{"formula": "Mn₂PbBaO₆", "sg": "P6₃mc", "xc": "r2SCAN", "formation enthalpy [eV per atom]": -2.14}